Al- and F-doped o-Hf₀.₅Zr₀.₅O₂ (Pca2₁), Al on 6.25% of cation sites and F on 3.12% of anion sites, stress-free, one quasi-random Hf15Zr15Al2O62F2 cell, uniform polarization reversal through the tetragonal structure by r2SCAN+rVV10 (remark: the tetragonal structure is distorted) → mean travel of the anions relative to the cations 0.527 Å, effective charge of an anion over its travel -1.87 e
Li-doped polar orthorhombic HfO₂ (Pca2₁) with Li on 6.25% of cation sites and charge-compensating vacancies on 4.69% of O sites, stress-free, one quasi-random Hf30Li2O61 cell, uniform polarization reversal through the tetragonal structure by r2SCAN+rVV10 (remark: the tetragonal structure is distorted) → mean travel of the anions relative to the cations 0.446 Å, effective charge of an anion over its travel -1.95 e
wurtzite-type Al₀.₆₇Sc₀.₃₃N with calcium substituted on 8.33% and silicon on 8.33% of the cation sites, stress-free, one quasi-random Al24Sc16Si4Ca4N48 cell, uniform polarization reversal through the layered hexagonal structure by r2SCAN+rVV10 → mean travel of the anions relative to the cations 1.055 Å, effective charge of an anion over its travel -3.05 e
polar orthorhombic (Pca21) Hf0.5Zr0.5O2 with Sr on 3.12% of the cation sites and compensating vacancies on 1.56% of the O sites, (001) film at -1% biaxial strain, one quasi-random Zr16Hf15SrO63 cell, uniform polarization reversal with oxygen crossing the cation planes, through Pbcm by r2SCAN+rVV10 → mean travel of the anions relative to the cations 0.681 Å, effective charge of an anion over its travel -2.00 e
Ba-doped polar orthorhombic Hf₀.₅Zr₀.₅O₂ (Pca2₁) with Ba on 3.12% of cation sites and charge-compensating vacancies on 1.56% of O sites, (111) film at +3% biaxial strain, one quasi-random Zr16Hf15BaO63 cell, uniform polarization reversal with the polar and spacer layers swapping roles by r2SCAN+rVV10 → mean travel of the anions relative to the cations 0.465 Å, effective charge of an anion over its travel -1.94 e
Hf₀.₅Zr₀.₅O₂ in the polar orthorhombic phase (space group Pca2_1, No. 29) with uncompensated V_O on 1.56% of O sites, (111) film at +2% biaxial strain, one quasi-random Hf16Zr16O63 cell, uniform polarization reversal with the polar and spacer layers swapping roles by r2SCAN+rVV10 → mean travel of the anions relative to the cations 0.538 Å, effective charge of an anion over its travel -1.98 e
polar orthorhombic (Pca21) HfO2 with Ti on 6.25% of the cation sites, (001) film at 0% biaxial strain, one quasi-random Hf30Ti2O64 cell, uniform polarization reversal through the tetragonal structure by r2SCAN+rVV10 → mean travel of the anions relative to the cations 0.567 Å, effective charge of an anion over its travel -1.95 e
ZrO₂:(Sc,Mo) in the polar Pca2₁ phase, on 6.25% and 3.12% of cation sites respectively, stress-free, one quasi-random Zr29Sc2MoO64 cell, uniform polarization reversal with oxygen crossing the cation planes, through Pbcm by r2SCAN+rVV10 → mean travel of the anions relative to the cations 0.703 Å, effective charge of an anion over its travel -2.02 e